Calculated properties

HBr phase III (space group Cmc21)
functional: r2SCAN
density: 2.82 g/cm³
energy above competing phases: -195 meV/atom
cohesive energy: 2.11 eV/atom
experiment: HBr (cubic, Fm-3m): density 2.78 g/cm³ (100 K)

α-FSY
functional: r2SCAN+rVV10
net moment: 0.00 μB/atom

orthorhombic GeNiZr (space group Pnma, #62)
functional: HSE06
calculated band gap: 0.00 eV

orthorhombic Cl₂O₄Sr (space group Ccce, #68)
functional: r2SCAN, of the electrons alone
birefringence: 0.086
refractive index: 1.708

tetragonal BCl₂H₄K₃ (space group I4̄m2, #119)
functional: r2SCAN+rVV10
density: 1.76 g/cm³
energy above competing phases: 6 meV/atom
cohesive energy: 3.29 eV/atom

Ca2ScNbO6 (space group R3)
functional: G0W0 with spin-orbit coupling
calculated band gap: 5.71 eV

cubic AcH₂ (space group Fm3̄m, #225)
functional: phonons alone in PBEsol, at 300 K
mean free path of electrons at 300 K: 12.1 nm

orthorhombic CdHgI₄ (space group Pban, #50)
functional: vdW-DF-cx
net moment: 0.00 μB/atom

cubic AuInLiMg (space group F4̄3m, #216)
functional: r2SCAN
least plasma energy over polarisations: 7.23 eV
share of sunlight that a flat surface absorbs: 31 %
plasmonic quality −ε1/ε2 at 633 nm: 0.02
reflectance at 633 nm: 20 %
transmittance of daylight through a film 10 nm thick: 55 %
contrast of the reflectance between polarisations at 633 nm: 0 points

trigonal F₇In₂Tl₃ (space group P312, #149)
functional: HSE06
calculated band gap: 3.07 eV

monoclinic BrCuGa₂S₃ (space group Cm, #8)
functional: the Wannier-Mott model (on r2SCAN's masses and permittivity)
radius of the exciton by the Wannier-Mott model: 16.6 Å
binding energy of the exciton by the Wannier-Mott model: 0.075 eV

rhombohedral K₄Po₂Te (space group R3̄m, #166)
functional: r2SCAN+rVV10
lowest optical vibration at Γ: 25 cm⁻¹
highest vibration at Γ, with the longitudinal shift: 137 cm⁻¹